| crystal | symmetry | theory | volume [Å³ per atom] |
|---|---|---|---|
| tetragonal Eu$_{3}$In$_{4}$Ge | No. 140 | PBE+U | 30.0 |